Relaxed structures from a DFT study of Co(CH2CHCH2)(CO)3 adsorbed on Si-terminated CoSi2(111) precovered with 6.1 CH2CHCH2 per nm²

They can include metastable forms and reference structures, such as a clean host or a free molecule. Learned potentials proposed many of the starting structures, and made any amorphous part.

A slab (C27Co48H45Si96), relaxed in rev-vdW-DF2 with the first 72 atoms held:
216
Lattice="13.1029 0 0 -6.5515 11.3475 0 0 0 30" pbc="T T F"
Si 4.368 0 6
Si 10.919 0 6
Si 1.092 1.891 6
Si 7.643 1.891 6
Si -2.184 3.783 6
Si 4.368 3.783 6
Si 1.092 5.674 6
Si 7.643 5.674 6
Si -2.184 7.565 6
Si 4.368 7.565 6
Si -5.46 9.456 6
Si 1.092 9.456 6
Co 2.184 0 6.772
Co 8.735 0 6.772
Co -1.092 1.891 6.772
Co 5.46 1.891 6.772
Co 2.184 3.783 6.772
Co 8.735 3.783 6.772
Co -1.092 5.674 6.772
Co 5.459 5.674 6.772
Co -4.368 7.565 6.772
Co 2.184 7.565 6.772
Co -1.092 9.456 6.772
Co 5.459 9.456 6.772
Si 0 0 7.544
Si 6.551 0 7.544
Si 3.276 1.891 7.544
Si 9.827 1.891 7.544
Si 0 3.783 7.544
Si 6.551 3.783 7.544
Si -3.276 5.674 7.544
Si 3.276 5.674 7.544
Si 0 7.565 7.544
Si 6.551 7.565 7.544
Si -3.276 9.456 7.544
Si 3.276 9.456 7.544
Si 2.184 0 9.088
Si 8.735 0 9.088
Si -1.092 1.891 9.088
Si 5.46 1.891 9.088
Si 2.184 3.783 9.088
Si 8.735 3.783 9.088
Si -1.092 5.674 9.088
Si 5.459 5.674 9.088
Si -4.368 7.565 9.088
Si 2.184 7.565 9.088
Si -1.092 9.456 9.088
Si 5.459 9.456 9.088
Co 0 0 9.861
Co 6.551 0 9.861
Co 3.276 1.891 9.861
Co 9.827 1.891 9.861
Co 0 3.783 9.861
Co 6.551 3.783 9.861
Co -3.276 5.674 9.861
Co 3.276 5.674 9.861
Co 0 7.565 9.861
Co 6.551 7.565 9.861
Co -3.276 9.456 9.861
Co 3.276 9.456 9.861
Si 4.368 0 10.633
Si 10.919 0 10.633
Si 1.092 1.891 10.633
Si 7.643 1.891 10.633
Si -2.184 3.783 10.633
Si 4.368 3.783 10.633
Si 1.092 5.674 10.633
Si 7.643 5.674 10.633
Si -2.184 7.565 10.633
Si 4.368 7.565 10.633
Si -5.46 9.456 10.633
Si 1.092 9.456 10.633
Si 0.025 0.029 12.148
Si 3.265 1.875 12.146
Si 9.84 1.926 12.146
Si -0.017 3.748 12.144
Si 6.575 3.811 12.148
Si 3.29 5.711 12.149
Si 9.815 5.654 12.144
Si 6.53 7.532 12.144
Si 0.028 7.594 12.148
Si 3.262 9.438 12.146
Si -3.263 9.493 12.146
Si -0.017 11.313 12.144
Co 7.649 1.899 12.901
Co 1.1 5.682 12.896
Co -5.453 9.466 12.902
Co 10.939 0.041 12.991
Co 4.389 3.824 12.996
Co -2.161 7.604 12.987
Co 4.356 0.023 13.076
Co 1.118 1.89 13.086
Co -2.196 3.803 13.079
Co 7.668 5.669 13.083
Co 4.351 7.588 13.083
Co 1.117 9.45 13.09
Si 8.731 0.03 13.497
Si 5.486 1.909 13.492
Si 2.182 3.815 13.498
Si -1.061 5.69 13.482
Si -4.369 7.596 13.486
Si 5.487 9.476 13.487
Si -1.08 1.907 13.588
Si 5.47 5.692 13.592
Si -1.082 9.473 13.585
Si 8.701 3.718 13.694
Si 2.144 7.497 13.711
Si -4.402 11.287 13.696
Si 7.343 1.381 15.233
Si 3.965 3.104 15.192
Si 0.81 5.183 15.229
Si -2.583 6.87 15.175
Si 7.345 8.94 15.234
Si 3.957 10.668 15.188
Si 0.724 1.243 15.401
Si 10.553 3.127 15.383
Si 7.275 5.014 15.398
Si 3.996 6.926 15.392
Si 0.715 8.81 15.408
Si -2.546 10.694 15.378
Co 5.124 1.226 15.587
Co 1.766 3.171 15.598
Co -1.413 5 15.572
Co 8.324 6.935 15.571
Co -1.513 8.735 15.649
Co 5.125 8.803 15.576
Co 1.76 10.729 15.592
Co 11.599 1.175 15.656
Co 5.047 4.968 15.668
Co 8.41 3.203 16.059
Co 1.857 7.008 16.091
Co -4.683 10.775 16.052
Si 9.454 1.149 16.617
Si 6.081 3.094 16.6
Si 2.905 4.94 16.625
Si -0.476 6.868 16.594
Si 6.202 6.928 16.623
Si -3.653 8.707 16.603
Si 6.088 10.651 16.611
Si 3.013 1.378 16.696
Si -0.356 3.157 16.663
Si 9.578 5.142 16.672
Si 3.021 8.942 16.704
Si -0.366 10.721 16.664
C 8.174 2.845 18.114
C 1.597 6.655 18.137
C -4.867 10.438 18.096
C 8.936 1.561 18.409
C 6.679 2.905 18.387
H 3.547 3.01 18.436
C 2.384 5.378 18.414
C 0.094 6.657 18.39
H -3.133 6.806 18.419
C -4.215 9.095 18.388
H 3.516 10.61 18.416
C 6.757 10.624 18.4
C 3.045 2.031 18.538
C -0.862 2.886 18.545
H -1.802 3.467 18.547
C 9.559 5.787 18.509
H 4.715 6.771 18.488
C 5.761 7.114 18.505
H -1.039 9.3 18.543
C 3.059 9.611 18.527
C -0.848 10.384 18.541
H 11.948 1.825 18.558
H 8.662 3.697 18.576
H 8.467 5.91 18.626
H 2.051 7.511 18.633
H 5.713 8.208 18.607
H -1.836 10.879 18.56
H -4.29 11.233 18.556
H 1.974 2.261 18.69
H 8.168 8.336 18.716
H 1.983 9.805 18.698
H 0.032 0.27 18.837
H 8.308 0.76 18.821
H 1.78 4.569 18.845
H -0.303 5.728 18.813
H 6.259 2.005 18.852
H 6.416 3.78 18.999
H -0.215 7.486 19.043
H 9.785 1.719 19.093
H 3.24 5.55 19.084
H -3.407 9.161 19.136
H 6.327 9.878 19.084
C 6.449 6.556 19.697
C 3.546 1.377 19.787
C -0.103 3.216 19.782
C 10.093 5.18 19.767
C 3.612 8.988 19.77
C -0.102 10.768 19.769
H 3.19 0.37 20.027
H 6.563 0.489 19.965
H 9.831 4.142 19.999
H 0.12 4.271 19.959
H 7.418 6.991 19.964
H 3.4 7.931 19.966
H 4.96 5.187 20.352
C 5.943 5.633 20.526
H -2.034 6.905 20.538
H 4.697 2.99 20.558
H 0.28 8.834 20.585
H 4.514 10.73 20.585
H 0.044 1.278 20.663
C 4.319 1.976 20.7
C 0.255 2.348 20.736
C -2.308 5.857 20.684
C 4.286 9.667 20.705
C 0.373 9.919 20.689
H 6.487 5.303 21.412
H 4.599 1.467 21.624
H 0.787 2.679 21.629
H -1.986 5.385 21.614
H 4.63 9.184 21.621
H 0.892 10.279 21.579

A slab (C27Co48H45Si96), relaxed in rev-vdW-DF2 with the first 72 atoms held:
216
Lattice="13.1029 0 0 -6.5515 11.3475 0 0 0 30" pbc="T T F"
Si 4.368 0 6
Si 10.919 0 6
Si 1.092 1.891 6
Si 7.643 1.891 6
Si -2.184 3.783 6
Si 4.368 3.783 6
Si 1.092 5.674 6
Si 7.643 5.674 6
Si -2.184 7.565 6
Si 4.368 7.565 6
Si -5.46 9.456 6
Si 1.092 9.456 6
Co 2.184 0 6.772
Co 8.735 0 6.772
Co -1.092 1.891 6.772
Co 5.46 1.891 6.772
Co 2.184 3.783 6.772
Co 8.735 3.783 6.772
Co -1.092 5.674 6.772
Co 5.459 5.674 6.772
Co -4.368 7.565 6.772
Co 2.184 7.565 6.772
Co -1.092 9.456 6.772
Co 5.459 9.456 6.772
Si 0 0 7.544
Si 6.551 0 7.544
Si 3.276 1.891 7.544
Si 9.827 1.891 7.544
Si 0 3.783 7.544
Si 6.551 3.783 7.544
Si -3.276 5.674 7.544
Si 3.276 5.674 7.544
Si 0 7.565 7.544
Si 6.551 7.565 7.544
Si -3.276 9.456 7.544
Si 3.276 9.456 7.544
Si 2.184 0 9.088
Si 8.735 0 9.088
Si -1.092 1.891 9.088
Si 5.46 1.891 9.088
Si 2.184 3.783 9.088
Si 8.735 3.783 9.088
Si -1.092 5.674 9.088
Si 5.459 5.674 9.088
Si -4.368 7.565 9.088
Si 2.184 7.565 9.088
Si -1.092 9.456 9.088
Si 5.459 9.456 9.088
Co 0 0 9.861
Co 6.551 0 9.861
Co 3.276 1.891 9.861
Co 9.827 1.891 9.861
Co 0 3.783 9.861
Co 6.551 3.783 9.861
Co -3.276 5.674 9.861
Co 3.276 5.674 9.861
Co 0 7.565 9.861
Co 6.551 7.565 9.861
Co -3.276 9.456 9.861
Co 3.276 9.456 9.861
Si 4.368 0 10.633
Si 10.919 0 10.633
Si 1.092 1.891 10.633
Si 7.643 1.891 10.633
Si -2.184 3.783 10.633
Si 4.368 3.783 10.633
Si 1.092 5.674 10.633
Si 7.643 5.674 10.633
Si -2.184 7.565 10.633
Si 4.368 7.565 10.633
Si -5.46 9.456 10.633
Si 1.092 9.456 10.633
Si 6.554 0.023 12.138
Si 3.301 1.908 12.138
Si 9.82 1.875 12.139
Si 0.005 3.805 12.137
Si 6.549 3.779 12.13
Si -3.254 5.694 12.138
Si 3.269 5.66 12.142
Si -0.004 7.563 12.131
Si 6.551 7.587 12.137
Si -3.286 9.441 12.142
Si 3.297 9.474 12.138
Si 6.551 11.345 12.13
Co 4.374 0.012 12.991
Co 10.95 0.009 13.049
Co 1.12 1.922 12.981
Co -2.173 3.798 12.986
Co 7.663 5.708 12.98
Co 4.373 7.578 13.002
Co 1.115 9.491 12.982
Co 7.626 1.908 13.051
Co 4.401 3.787 13.056
Co 1.071 5.694 13.054
Co -2.155 7.572 13.052
Co 7.622 9.473 13.057
Si 2.198 0.001 13.508
Si -1.079 1.908 13.512
Si 2.2 3.798 13.539
Si 8.751 3.79 13.49
Si 5.466 5.686 13.525
Si -4.354 7.578 13.549
Si 2.193 7.572 13.505
Si -1.086 9.471 13.517
Si 8.751 0.013 13.553
Si 5.431 1.857 13.636
Si -1.124 5.647 13.638
Si 5.428 9.431 13.63
Si 0.734 1.191 15.178
Si 7.282 4.97 15.172
Si 0.72 8.766 15.177
Si 7.216 1.185 15.307
Si 10.546 3.09 15.294
Si 0.659 4.968 15.31
Si 3.976 6.864 15.292
Si 7.2 8.744 15.31
Si -2.57 10.657 15.308
Si 3.969 10.652 15.346
Si 3.975 3.067 15.356
Si -2.588 6.863 15.356
Co 8.344 3.044 15.547
Co 11.648 1.181 15.6
Co 1.78 3.073 15.592
Co 5.091 4.951 15.624
Co 1.767 6.84 15.573
Co 8.319 6.855 15.608
Co -1.471 8.743 15.606
Co -4.779 10.605 15.578
Co 1.774 10.641 15.623
Co 5.027 1.175 15.937
Co -1.545 4.962 15.933
Co 4.995 8.737 15.913
Si 9.434 1.168 16.629
Si -0.349 3.002 16.582
Si 6.235 3.164 16.581
Si 2.885 4.96 16.585
Si 6.18 6.774 16.584
Si -0.334 6.947 16.587
Si -3.696 8.73 16.641
Si -0.363 10.553 16.594
Si 6.212 10.723 16.571
Si 2.736 1.128 16.661
Si 9.275 4.907 16.658
Si 2.717 8.702 16.675
C 5.481 1.215 18.034
C -1.162 4.986 18.031
C 5.381 8.764 18.016
C 6.361 2.419 18.316
C 6.03 10.104 18.35
H 1.121 1.528 18.424
C -0.42 3.695 18.36
H 7.655 5.317 18.416
C -0.523 6.33 18.371
C 6.101 7.465 18.352
H 4.388 8.727 18.45
H 1.125 9.112 18.412
C -0.525 11.183 18.384
H 10.998 1.295 18.508
H 4.504 1.394 18.476
C 2.221 1.464 18.512
C 9.917 1.497 18.497
H 7.415 2.16 18.454
H 9.808 2.598 18.505
H -2.156 4.95 18.46
C 8.751 5.222 18.512
C 3.003 5.281 18.478
H 3.232 6.362 18.47
C -3.248 8.999 18.527
H -3.246 10.104 18.538
H 2.578 2.503 18.639
H -2.196 8.681 18.575
C 2.217 9.017 18.553
H 0.595 3.854 18.747
H 9.115 6.257 18.657
H 7.117 7.605 18.741
H 2.598 10.035 18.74
H 5.053 4.707 18.949
H 2.009 5.181 18.937
H 0.428 6.242 18.908
H 6.998 10.032 18.858
H 0.437 11.21 18.91
H -1.201 6.957 18.968
H -1.23 10.587 18.98
H 5.358 10.731 18.955
H -0.968 3.07 19.083
H 5.532 6.861 19.076
H 6.029 2.989 19.189
C 4.025 4.602 19.308
C 9.308 0.965 19.748
C 2.455 8.154 19.748
C -3.965 8.533 19.744
C 2.553 0.701 19.753
C 9.045 4.452 19.761
H 8.226 1.055 19.871
H 1.744 7.336 19.891
H -4.979 8.908 19.898
H 3.607 0.495 19.968
H 10.083 4.169 19.972
C 3.788 3.928 20.44
H 0.584 0.535 20.533
H 7.083 4.456 20.578
H 4.138 9.117 20.638
C 1.65 0.331 20.669
H 11.097 0.382 20.746
C 8.131 4.167 20.696
H -2.423 7.373 20.654
C -3.442 7.766 20.709
C 3.397 8.316 20.687
C 10.006 0.466 20.776
H 2.776 3.8 20.832
H 4.595 3.467 21.015
H 3.456 7.64 21.541
H 8.404 3.646 21.615
H -4.023 7.489 21.59
H -4.606 11.165 21.584
H 9.512 0.125 21.686

A slab (C27Co48H45Si96), relaxed in rev-vdW-DF2 with the first 72 atoms held:
216
Lattice="13.1029 0 0 -6.5515 11.3475 0 0 0 30" pbc="T T F"
Si 4.368 0 6
Si 10.919 0 6
Si 1.092 1.891 6
Si 7.643 1.891 6
Si -2.184 3.783 6
Si 4.368 3.783 6
Si 1.092 5.674 6
Si 7.643 5.674 6
Si -2.184 7.565 6
Si 4.368 7.565 6
Si -5.46 9.456 6
Si 1.092 9.456 6
Co 2.184 0 6.772
Co 8.735 0 6.772
Co -1.092 1.891 6.772
Co 5.46 1.891 6.772
Co 2.184 3.783 6.772
Co 8.735 3.783 6.772
Co -1.092 5.674 6.772
Co 5.459 5.674 6.772
Co -4.368 7.565 6.772
Co 2.184 7.565 6.772
Co -1.092 9.456 6.772
Co 5.459 9.456 6.772
Si 0 0 7.544
Si 6.551 0 7.544
Si 3.276 1.891 7.544
Si 9.827 1.891 7.544
Si 0 3.783 7.544
Si 6.551 3.783 7.544
Si -3.276 5.674 7.544
Si 3.276 5.674 7.544
Si 0 7.565 7.544
Si 6.551 7.565 7.544
Si -3.276 9.456 7.544
Si 3.276 9.456 7.544
Si 2.184 0 9.088
Si 8.735 0 9.088
Si -1.092 1.891 9.088
Si 5.46 1.891 9.088
Si 2.184 3.783 9.088
Si 8.735 3.783 9.088
Si -1.092 5.674 9.088
Si 5.459 5.674 9.088
Si -4.368 7.565 9.088
Si 2.184 7.565 9.088
Si -1.092 9.456 9.088
Si 5.459 9.456 9.088
Co 0 0 9.861
Co 6.551 0 9.861
Co 3.276 1.891 9.861
Co 9.827 1.891 9.861
Co 0 3.783 9.861
Co 6.551 3.783 9.861
Co -3.276 5.674 9.861
Co 3.276 5.674 9.861
Co 0 7.565 9.861
Co 6.551 7.565 9.861
Co -3.276 9.456 9.861
Co 3.276 9.456 9.861
Si 4.368 0 10.633
Si 10.919 0 10.633
Si 1.092 1.891 10.633
Si 7.643 1.891 10.633
Si -2.184 3.783 10.633
Si 4.368 3.783 10.633
Si 1.092 5.674 10.633
Si 7.643 5.674 10.633
Si -2.184 7.565 10.633
Si 4.368 7.565 10.633
Si -5.46 9.456 10.633
Si 1.092 9.456 10.633
Si 6.551 0.02 12.136
Si 13.101 0 12.128
Si 3.297 1.906 12.137
Si 9.82 1.879 12.141
Si -0.001 3.803 12.136
Si 6.55 3.782 12.128
Si -3.255 5.689 12.137
Si 3.268 5.662 12.141
Si -0.002 7.565 12.128
Si 6.551 7.585 12.136
Si -3.283 9.444 12.141
Si 3.297 9.471 12.137
Co 4.373 0.012 13.007
Co 1.113 1.925 12.982
Co -2.179 3.795 13.007
Co 7.665 5.707 12.982
Co 4.373 7.577 13.007
Co 1.113 9.49 12.982
Co 10.95 0.006 13.05
Co 7.622 1.91 13.052
Co 4.399 3.789 13.05
Co 1.071 5.692 13.052
Co -2.153 7.571 13.05
Co 7.622 9.475 13.052
Si 2.191 0.005 13.507
Si 8.75 0.016 13.537
Si -1.085 1.903 13.523
Si 2.199 3.799 13.537
Si 8.742 3.787 13.507
Si 5.466 5.685 13.523
Si -4.353 7.581 13.537
Si 2.191 7.57 13.507
Si -1.085 9.467 13.523
Si 5.432 1.864 13.627
Si -1.12 5.647 13.626
Si 5.432 9.429 13.626
Si 0.715 1.192 15.175
Si 7.267 4.975 15.175
Si 0.715 8.757 15.176
Si 7.204 1.178 15.307
Si 3.972 3.065 15.339
Si 10.511 3.066 15.291
Si 0.653 4.96 15.307
Si -2.579 6.847 15.339
Si 3.959 6.849 15.291
Si 7.204 8.742 15.307
Si -2.592 10.631 15.291
Si 3.972 10.63 15.339
Co 11.632 1.165 15.62
Co 8.307 3.05 15.577
Co 1.777 3.071 15.589
Co 5.08 4.948 15.62
Co 1.756 6.832 15.577
Co 8.328 6.853 15.589
Co -1.471 8.73 15.62
Co -4.796 10.615 15.577
Co 1.777 10.635 15.589
Co 4.99 1.148 15.906
Co -1.562 4.93 15.905
Co 4.99 8.713 15.905
Si 9.431 1.155 16.608
Si -0.361 2.985 16.571
Si 6.207 3.143 16.602
Si 2.879 4.938 16.608
Si 6.191 6.767 16.572
Si -0.344 6.926 16.602
Si -3.672 8.72 16.608
Si -0.361 10.55 16.572
Si 6.207 10.708 16.601
Si 2.715 1.128 16.66
Si 9.266 4.911 16.66
Si 2.714 8.693 16.66
C 5.337 1.136 18.01
C -1.214 4.918 18.01
C 5.337 8.701 18.01
C -0.34 3.716 18.326
C 6.211 7.499 18.326
C -0.34 11.281 18.327
H 1.135 1.648 18.376
C 5.847 2.526 18.364
H 7.687 5.432 18.377
C -0.705 6.308 18.364
H 1.135 9.214 18.377
C 5.847 10.092 18.363
H 4.362 0.959 18.456
C 2.22 1.506 18.523
C 9.458 1.686 18.479
H 8.486 2.193 18.537
H 10.218 2.485 18.46
H -2.189 4.74 18.456
C 8.772 5.288 18.523
C 2.906 5.468 18.48
H 1.934 5.978 18.536
H 3.667 6.266 18.46
H 4.362 8.524 18.456
C 2.22 9.071 18.523
C -3.646 9.251 18.48
H -4.619 9.759 18.537
H -2.886 10.051 18.46
H 7.244 0.207 18.574
H 0.693 3.989 18.573
H 7.244 7.773 18.573
H 2.653 2.51 18.651
H 9.207 6.292 18.653
H 2.655 10.074 18.652
H 5.044 3.15 18.782
H -1.509 6.932 18.781
H 5.043 10.716 18.78
H 6.678 2.52 19.088
H -0.746 3.102 19.146
H 0.125 6.303 19.088
H 5.805 6.887 19.147
H 6.677 10.087 19.087
H -0.747 10.668 19.146
C 9.636 0.864 19.704
C 3.082 4.646 19.705
C -3.468 8.429 19.705
C 2.415 0.706 19.767
C 8.967 4.488 19.767
C 2.415 8.27 19.767
H 8.251 3.678 19.934
H 1.699 7.462 19.934
H -4.852 11.244 19.934
H 8.796 0.223 19.996
H 2.241 4.007 19.997
H -4.307 7.788 19.997
H 11.561 1.542 20.312
H 5.008 5.321 20.311
H -1.543 9.108 20.311
C 10.695 0.91 20.523
C 4.141 4.69 20.523
C -2.409 8.476 20.523
H 4.067 1.732 20.64
H -2.484 5.513 20.64
H 4.069 9.294 20.639
C 3.328 0.931 20.722
C 9.88 4.713 20.722
C 3.329 8.494 20.721
H 10.732 0.313 21.436
H 4.178 4.094 21.436
H -2.371 7.879 21.436
H 3.364 0.31 21.618
H 9.915 4.091 21.618
H 3.365 7.873 21.617

A slab (C27Co48H45Si96), relaxed in rev-vdW-DF2 with the first 72 atoms held:
216
Lattice="13.1029 0 0 -6.5515 11.3475 0 0 0 30" pbc="T T F"
Si 4.368 0 6
Si 10.919 0 6
Si 1.092 1.891 6
Si 7.643 1.891 6
Si -2.184 3.783 6
Si 4.368 3.783 6
Si 1.092 5.674 6
Si 7.643 5.674 6
Si -2.184 7.565 6
Si 4.368 7.565 6
Si -5.46 9.456 6
Si 1.092 9.456 6
Co 2.184 0 6.772
Co 8.735 0 6.772
Co -1.092 1.891 6.772
Co 5.46 1.891 6.772
Co 2.184 3.783 6.772
Co 8.735 3.783 6.772
Co -1.092 5.674 6.772
Co 5.459 5.674 6.772
Co -4.368 7.565 6.772
Co 2.184 7.565 6.772
Co -1.092 9.456 6.772
Co 5.459 9.456 6.772
Si 0 0 7.544
Si 6.551 0 7.544
Si 3.276 1.891 7.544
Si 9.827 1.891 7.544
Si 0 3.783 7.544
Si 6.551 3.783 7.544
Si -3.276 5.674 7.544
Si 3.276 5.674 7.544
Si 0 7.565 7.544
Si 6.551 7.565 7.544
Si -3.276 9.456 7.544
Si 3.276 9.456 7.544
Si 2.184 0 9.088
Si 8.735 0 9.088
Si -1.092 1.891 9.088
Si 5.46 1.891 9.088
Si 2.184 3.783 9.088
Si 8.735 3.783 9.088
Si -1.092 5.674 9.088
Si 5.459 5.674 9.088
Si -4.368 7.565 9.088
Si 2.184 7.565 9.088
Si -1.092 9.456 9.088
Si 5.459 9.456 9.088
Co 0 0 9.861
Co 6.551 0 9.861
Co 3.276 1.891 9.861
Co 9.827 1.891 9.861
Co 0 3.783 9.861
Co 6.551 3.783 9.861
Co -3.276 5.674 9.861
Co 3.276 5.674 9.861
Co 0 7.565 9.861
Co 6.551 7.565 9.861
Co -3.276 9.456 9.861
Co 3.276 9.456 9.861
Si 4.368 0 10.633
Si 10.919 0 10.633
Si 1.092 1.891 10.633
Si 7.643 1.891 10.633
Si -2.184 3.783 10.633
Si 4.368 3.783 10.633
Si 1.092 5.674 10.633
Si 7.643 5.674 10.633
Si -2.184 7.565 10.633
Si 4.368 7.565 10.633
Si -5.46 9.456 10.633
Si 1.092 9.456 10.633
Si 0.024 0.028 12.149
Si 3.266 1.878 12.144
Si 9.839 1.922 12.148
Si -0.019 3.745 12.141
Si 6.572 3.812 12.149
Si 9.812 5.653 12.141
Si 6.526 7.537 12.146
Si 0.03 7.595 12.145
Si 3.266 9.44 12.149
Si -3.261 9.489 12.141
Si -0.008 11.314 12.143
Si 3.291 5.718 12.151
Co 7.649 1.9 12.911
Co 1.099 5.684 12.889
Co -5.449 9.468 12.908
Co 10.94 0.04 12.998
Co 4.386 3.83 12.995
Co -2.16 7.601 12.984
Co 4.364 0.024 13.061
Co 1.116 1.892 13.082
Co 10.904 3.798 13.074
Co 7.662 5.672 13.081
Co 4.349 7.592 13.097
Co 1.124 9.448 13.094
Si 8.734 0.028 13.513
Si 5.482 1.912 13.489
Si 2.179 3.817 13.491
Si -1.061 5.685 13.468
Si -4.37 7.594 13.482
Si 5.49 9.477 13.504
Si -1.08 1.907 13.594
Si 5.465 5.697 13.603
Si -1.077 9.47 13.57
Si 8.7 3.727 13.685
Si 2.141 7.49 13.722
Si -4.39 11.295 13.677
Si 7.324 1.356 15.239
Si 3.957 3.116 15.187
Si 0.806 5.188 15.214
Si -2.588 6.85 15.157
Si 7.347 8.928 15.237
Si 3.97 10.679 15.211
Si -2.515 10.676 15.347
Si 0.746 1.228 15.389
Si 10.535 3.11 15.38
Si 7.251 5.018 15.398
Si 3.98 6.955 15.419
Si 0.719 8.818 15.413
Co -1.419 4.976 15.546
Co 5.104 1.228 15.578
Co 1.754 3.177 15.59
Co 8.319 6.92 15.565
Co -1.504 8.715 15.629
Co 5.137 8.822 15.607
Co 1.775 10.729 15.62
Co 11.619 1.177 15.671
Co 5.028 4.988 15.685
Co 8.375 3.195 16.032
Co -4.633 10.747 16.014
Co 1.827 7.008 16.103
Si 9.453 1.159 16.626
Si 6.059 3.1 16.582
Si 2.885 4.941 16.633
Si -0.495 6.851 16.578
Si -3.631 8.676 16.579
Si 6.136 10.662 16.636
Si 2.997 1.388 16.684
Si -0.355 3.148 16.66
Si 9.576 5.121 16.656
Si 6.193 6.938 16.653
Si 3.014 8.96 16.716
Si -0.371 10.717 16.665
C 8.085 2.857 18.092
C 1.472 6.6 18.139
C -4.667 10.385 18.056
C 8.93 1.634 18.407
C 6.593 2.831 18.371
H 3.664 2.967 18.423
C 2.346 5.383 18.416
C -0.03 6.535 18.378
H -3.042 6.739 18.426
C -4.139 8.999 18.375
C -6.11 10.703 18.372
C 3.021 2.074 18.527
H 8.505 3.756 18.534
C 9.579 5.749 18.497
H 4.716 6.89 18.543
H -1.068 9.304 18.539
C -0.857 10.385 18.544
H -3.978 11.112 18.476
H 11.971 1.821 18.564
H 1.985 2.448 18.598
C -0.843 2.884 18.55
H -1.785 3.461 18.555
H 8.497 5.95 18.598
C 5.782 7.166 18.551
H 1.853 7.478 18.645
C 3.067 9.285 18.616
H -1.832 10.904 18.591
H 0.349 0.395 18.723
H 6.212 1.873 18.739
H -0.417 5.564 18.701
H 5.814 8.261 18.673
H 8.176 8.296 18.668
H 4.15 11.233 18.675
H 2.012 9.54 18.834
H 8.374 0.813 18.881
H 1.822 4.549 18.9
H 6.288 3.64 19.049
H 3.212 5.644 19.044
H 9.787 1.882 19.052
H -0.376 7.3 19.089
H 3.27 8.341 19.146
H -3.345 8.995 19.138
H 6.547 10.047 19.133
C 3.926 10.328 19.248
C 6.453 6.52 19.709
C 3.331 1.401 19.825
C -0.093 3.21 19.793
C 10.041 5.089 19.759
C -0.08 10.735 19.763
H 9.738 4.053 19.948
H 6.619 0.451 19.973
H 0.138 4.263 19.976
H 7.433 6.915 19.998
H 2.685 0.569 20.122
H 4.938 5.137 20.281
H 4.901 2.656 20.532
C 5.93 5.554 20.476
H 0.258 8.779 20.538
C 4.392 10.226 20.498
H -2.07 6.757 20.628
H 0.021 1.27 20.668
C 4.244 1.805 20.717
C -2.384 5.715 20.728
C 0.391 9.858 20.659
C 0.242 2.337 20.752
H 4.977 11.023 20.96
H 4.197 9.338 21.108
H 6.47 5.158 21.337
H 0.934 10.19 21.545
H 4.358 1.292 21.673
H 0.764 2.66 21.654
H -2.119 5.203 21.655
